{"compound": "SrCu2Cd2", "space_group": "C2/m", "method": "r2SCAN", "K_0 [GPa]": 52}
{"compound": "orthorhombic Ca3Mo2O7", "space_group": "Cmc2_1", "method": "HSE06", "Young's modulus calculated with HSE06 [GPa]": 182, "modulus of elasticity in shear [GPa]": 69.7, "HSE06 bulk modulus [GPa]": 158, "isotropic aggregate Poisson's ratio": 0.308}